{"formula": "Zr5FeBi3", "sg": "P-62m", "xc": "DFT-r2SCAN", "largest spin moment within a sphere [μB]": 2.39, "best other order less best altermagnet [meV per magnetic atom]": -42}
{"formula": "β-Gd2B4O9", "xc": "DFT-r2SCAN", "largest spin moment within a sphere [μB]": 6.88}
{"formula": "Sc3CoSn", "sg": "P63/mmc", "xc": "DFT-r2SCAN", "largest spin moment within a sphere [μB]": 0.25, "mean spin splitting in the top 1 eV of filled states [eV]": 0.030, "mean spin splitting in the bottom 1 eV of empty states [eV]": 0.019, "largest spin polarisation of a current [%]": 0.0, "best other order less best altermagnet [meV per magnetic atom]": 3.7}
{"formula": "Ce2Fe2O5S2", "sg": "I4/mmm", "xc": "DFT-r2SCAN", "largest spin moment within a sphere [μB]": 3.48}
{"formula": "triclinic V6GaAl2", "sg": "P-1, No. 2", "xc": "DFT-r2SCAN", "largest spin moment within a sphere [μB]": 0.81}
{"formula": "orthorhombic Na4AgVCl8", "sg": "Cmmm, No. 65", "xc": "r²SCAN+U+rVV10", "largest spin moment within a sphere [μB]": 1.80}
{"formula": "tetragonal CeCo2P2", "sg": "I4/mmm, No. 139", "xc": "DFT-r2SCAN", "largest spin moment within a sphere [μB]": 1.05}
{"formula": "Sr3La3Ge4", "sg": "Amm2", "xc": "DFT-r2SCAN", "largest spin moment within a sphere [μB]": 0.14}
{"formula": "Ca5YMg4", "sg": "Pmmm", "xc": "DFT-r2SCAN", "largest spin moment within a sphere [μB]": 0.57}
{"formula": "orthorhombic MnB4O7", "sg": "Cmcm, No. 63", "xc": "r²SCAN+U", "largest spin moment within a sphere [μB]": 4.23}
{"formula": "monoclinic NaAg2GaF8", "sg": "C2/m, No. 12", "xc": "DFT-r2SCAN", "largest spin moment within a sphere [μB]": 0.55}
{"formula": "hexagonal Ta2MoB6", "sg": "P6/mmm, No. 191", "xc": "DFT-r2SCAN", "largest spin moment within a sphere [μB]": 0.31}
{"formula": "Cr2Rh3Ir3", "sg": "Pm", "xc": "DFT-r2SCAN", "largest spin moment within a sphere [μB]": 2.31}
{"formula": "monoclinic Rb2Li2PaS4", "sg": "C2/m, No. 12", "xc": "r²SCAN+rVV10", "largest spin moment within a sphere [μB]": 0.93}
{"formula": "hexagonal URuSn", "sg": "P-62m, No. 189", "xc": "DFT-r2SCAN", "largest spin moment within a sphere [μB]": 2.00}
{"formula": "triclinic AgFeV2O7", "sg": "P-1, No. 2", "xc": "r²SCAN+U", "largest spin moment within a sphere [μB]": 3.98}